Calculated properties

Cl1 I4 K5 (Immm, orthorhombic) was studied in r2SCAN+rVV10, where its m*$_{DOS}$ (electrons) equals 0.36 mₑ, its effective density of states in the conduction band at 300 K equals 5.4e+18 cm⁻³, its energy offset of the second conduction band from the first equals 0.95 eV, its m$_{h}$* equals 2.1 mₑ, its hole density-of-states effective mass equals 2.4 mₑ and its N$_{V}$ (300 K) equals 9.2e+19 cm⁻³.